First-principles data

With r2SCAN+U, we obtain for monoclinic manganese metagermanate a hole effective mass along the b axis of 2.4 mₑ, a hole effective mass at 37° from the normal to the bc plane of 3.1 mₑ and a valence-band hole effective mass at an angle of 37° to c of 8.0 mₑ.
With r2SCAN, we obtain for Mg2In3VS8 in #166 a valence-band hole effective mass within the ab plane of 2.5 mₑ and an effective mass of holes in the c direction of 9.8 mₑ.